When a K self-interstitial (K_i) in CFK3O3 (space group R-3c) (in the growth regime where the defect forms most readily) is calculated with r²SCAN with HSE06 band edges (remark: further charges may be stable), the formation energy with the Fermi level at midgap is 0.73 eV.

We ran r²SCAN with HSE06 band edges on Nb-site Ti (Ti_Nb) in lanthanum niobate (LaNbO4) (space group I41/a) (in the growth regime where the defect forms most readily) (remark: further charges may be stable) and found that its formation energy with the Fermi level at midgap is 0.13 eV.

When the Se vacancy (V_Se) in La4N2Se3 (space group C2/c) (4e (0, 0.4, 0.25), under optimal growth conditions for forming this defect) is calculated with r²SCAN+rVV10 with HSE06 band edges (remark: further charges may be stable), the formation energy with the Fermi level at midgap is -0.79 eV.

When Bi on Sc's site in BiScO3 (space group C2/c) (site 4c at 0.25 0.25 0, in the growth that favours it most) is calculated with r²SCAN with HSE06 band edges (remark: further charges may be stable), the formation energy with the Fermi level at midgap is 1.24 eV.

When Sb on Ge's site in HfGeO4 (space group I41/a) (in the growth that favours it most) is calculated with r²SCAN with HSE06 band edges (remark: further charges may be stable), the formation energy with the Fermi level at midgap is 1.00 eV.

When Ba-site La (La_Ba) in tribarium silicate (Ba3SiO5) (space group I4/mcm) (lattice site 8h, frac. coords 0.18 0.68 0, in the growth limit where the defect forms most readily) is calculated with r²SCAN with HSE06 band edges (remark: further charges may be stable), the formation energy with the Fermi level at midgap is -0.24 eV.

When Ge-site Al (Al_Ge) in bismuth germanate (Bi4Ge3O12) (space group I-43d) (in the growth regime where the defect forms most readily) is calculated with r²SCAN with HSE06 band edges (remark: further charges may be stable), the formation energy with the Fermi level at midgap is 0.02 eV.

When Mo-site vanadium in Bi14Mo5O36 (space group C2) (4c site (0.16, 0.52, 0.9), most favorable growth conditions for this defect) is calculated with r²SCAN with HSE06 band edges (remark: further charges may be stable), the formation energy with the Fermi level at midgap is 0.21 eV.

When a Sc-on-W antisite defect (Sc_W) in O6Sc2W (space group P42/mnm) (in the growth regime where the defect forms most readily) is calculated with r²SCAN with HSE06 band edges (remark: further charges may be stable), the formation energy with the Fermi level at midgap is 2.34 eV.

We ran r²SCAN+rVV10 with HSE06 band edges on a Te-on-Sn antisite defect (Te_Sn) in ordered Sn0.125Ge0.875Te (space group R3m) (in the growth regime where the defect forms most readily) and found that its formation energy with the Fermi level at midgap is 0.81 eV.

When F-site O (O_F) in CaF6Sn2 (space group P-1) (2i, frac. coords. 0.41 0.94 0.11, growth conditions minimizing the defect's E_form) is calculated with r²SCAN+rVV10 with HSE06 band edges, the formation energy with the Fermi level at midgap is 0.78 eV.

When Ba-site Y (Y_Ba) in Ba2LaO6Ta (space group P21/c) (in the growth regime where the defect forms most readily) is calculated with r²SCAN with HSE06 band edges (remark: further charges may be stable), the formation energy with the Fermi level at midgap is 0.71 eV.

When N on S's site in KHfS2F (space group P21/m) (site 2e at 0.68 0.25 0.97, in the growth that favours it most) is calculated with r²SCAN with HSE06 band edges (remark: further charges may be stable), the formation energy with the Fermi level at midgap is 1.55 eV.

We ran r²SCAN with HSE06 band edges on Hf-site Mn (Mn_Hf) in Hf3N2O3 (space group Cm) (2a (0.73, 0, 0.88), allowed μ_i giving the lowest defect ΔH_f) and found that its formation energy with the Fermi level at midgap is 2.02 eV.

We ran r²SCAN with HSE06 band edges on Ba-site Tb (Tb_Ba) in Al2BaGe2O8 (space group C2/c) (in the growth regime where the defect forms most readily) and found that its formation energy with the Fermi level at midgap is 1.51 eV.

When Zr-site Al (Al_Zr) in barium zirconium borate (BaZr(BO3)2) (space group R-3) (in the growth regime where the defect forms most readily) is calculated with r²SCAN with HSE06 band edges (remark: further charges may be stable), the formation energy with the Fermi level at midgap is 0.04 eV.

When Li-site Ca (Ca_Li) in β-lithium phosphate (2a (0, 0.16, 0), allowed μ_i giving the lowest defect ΔH_f) is calculated with r²SCAN with HSE06 band edges, the formation energy with the Fermi level at midgap is 0.67 eV.

When O-site Cl (Cl_O) in lutetium niobate (LuNbO4) (space group P2/c) (4g (0.25, 0.07, 0.59), in the defect's most favourable growth limit) is calculated with r²SCAN with HSE06 band edges (remark: further charges may be stable), the formation energy with the Fermi level at midgap is 1.00 eV.

We ran r²SCAN+rVV10 with HSE06 band edges on the O vacancy (V_O) in Au2O10Se3 (space group Cmc21) (4a site (0, 0.29, 0.81), in equilibrium with the host's decomposition products) (remark: further charges may be stable) and found that its formation energy with the Fermi level at midgap is 0.42 eV.

When Ti-site Al (Al_Ti) in calcium titanium silicate (CaTiSiO5) (space group C2/c) (in the growth regime where the defect forms most readily) is calculated with r²SCAN with HSE06 band edges, the formation energy with the Fermi level at midgap is 0.48 eV.

When a F self-interstitial (F_i) in scheelite-type F4SrZn (in the growth regime where the defect forms most readily) is calculated with r²SCAN with HSE06 band edges (remark: further charges may be stable), the formation energy with the Fermi level at midgap is -0.57 eV.

When Fr-site Ba (Ba_Fr) in Fr2O12W3Zr (space group C2) (in the growth regime where the defect forms most readily) is calculated with r²SCAN with HSE06 band edges (remark: further charges may be stable), the formation energy with the Fermi level at midgap is -0.35 eV.

When Al on Ge's site in CaGeO3 (space group P-1) (site 2i at 0.48 0.44 0.81, in the growth that favours it most) is calculated with r²SCAN with HSE06 band edges (remark: further charges may be stable), the formation energy with the Fermi level at midgap is 1.47 eV.

We ran r²SCAN with HSE06 band edges on O-site F (F_O) in BiO3Y (space group R3c) (in the growth regime where the defect forms most readily) (remark: further charges may be stable) and found that its formation energy with the Fermi level at midgap is 0.33 eV.

When O-site Cl (Cl_O) in ordered Ba0.5Ca0.5O (space group Pnma) (4c site (0.16, 0.25, 0.75), most favorable growth conditions for this defect) is calculated with r²SCAN with HSE06 band edges (remark: further charges may be stable), the formation energy with the Fermi level at midgap is 0.30 eV.

When the O vacancy (V_O) in ordered Cd0.75Zn0.25O (space group Pmn21) (4b lattice site, (x, y, z) = (0.23, 0.68, 0.6), growth limit where this defect forms most easily) is calculated with r²SCAN with HSE06 band edges (remark: further charges may be stable), the formation energy with the Fermi level at midgap is -0.88 eV.

When a K self-interstitial (K_i) in HKO8P2Zr (space group P2/c) (in the growth regime where the defect forms most readily) is calculated with r²SCAN with HSE06 band edges (remark: further charges may be stable), the formation energy with the Fermi level at midgap is 0.61 eV.

We ran r²SCAN with HSE06 band edges on Mg on In's site in Cu2InGaO4 (space group P-3m1) (in the growth that favours it most) (remark: further charges may be stable) and found that its formation energy with the Fermi level at midgap is -0.07 eV.

We ran r²SCAN with HSE06 band edges on Hf-site Fe (Fe_Hf) in Hf2N2O (space group P1) (1a (0.53, 0.76, 0.72), allowed μ_i giving the lowest defect ΔH_f) (remark: further charges may be stable) and found that its formation energy with the Fermi level at midgap is 2.87 eV.

We ran r²SCAN with HSE06 band edges on Sb-site W (W_Sb) in AgGeO5Sb (space group C2/c) (in the growth regime where the defect forms most readily) (remark: further charges may be stable) and found that its formation energy with the Fermi level at midgap is 0.36 eV.

When C vacancy in Al6C3N2 (space group R-3m) (site 6c at 0 0 0.13, in the growth that favours it most) is calculated with r²SCAN with HSE06 band edges (remark: further charges may be stable), the formation energy with the Fermi level at midgap is 0.13 eV.

When Zn-site Al (Al_Zn) in BeO3Zn2 (space group Imm2) (in the growth regime where the defect forms most readily) is calculated with r²SCAN with HSE06 band edges (remark: further charges may be stable), the formation energy with the Fermi level at midgap is -0.53 eV.